{"formula": "(110) lithium fluoride surface", "case": "film thickness 21.3 Å", "xc": "DFT-r2SCAN", "specific surface energy [J/m2]": 0.93, "measured": "LiF (Fm-3m): surface energy = 0.34 J/m² (single crystal, solid-vapour)"}
{"formula": "CsCNO", "sg": "Pnma", "case": "(100) surface, 7.8 Å film", "xc": "DFT-PBE", "remark": "doubtful: it includes the strain energy of another functional's geometry", "specific surface energy [J/m2]": 0.11}
{"formula": "(100) hafnium oxide surface", "sg": "#29", "case": "film thickness 7.8 Å", "xc": "MACE-MPA-0 (machine-learned potential)", "remark": "doubtful: the cells may differ in a second way, such as a distortion that only some of them made, so their differences needn't come from the stated change", "specific surface energy [J/m2]": 1.04}
{"formula": "TiSiGe", "sg": "P2/c", "case": "(001) surface, 8.4 Å film", "xc": "revPBE", "remark": "doubtful: it includes the strain energy of another functional's geometry", "specific surface energy [J/m2]": 1.78}
{"formula": "(001) ordered Zr₀.₅Ti₀.₅O₂ surface", "sg": "#13", "case": "film thickness 5.1 Å", "xc": "DFT (LDA)", "remark": "doubtful: it includes the strain energy of another functional's geometry", "specific surface energy [J/m2]": 1.38}
{"formula": "(11-20) InGa₂PSb₂ surface", "sg": "#156", "case": "film thickness 8.7 Å", "xc": "PBE+D3(BJ)", "remark": "doubtful: it includes the strain energy of another functional's geometry", "specific surface energy [J/m2]": 0.54}
{"formula": "TaMo2", "sg": "Fmmm", "case": "(110) surface, 5.3 Å film", "xc": "EAM (force field)", "specific surface energy [J/m2]": 2.48}
{"formula": "Cu2TlS2", "sg": "I4/mmm", "case": "(101) surface, 7.1 Å film", "xc": "PET-OMat-S (machine-learned potential)", "specific surface energy [J/m2]": 0.32}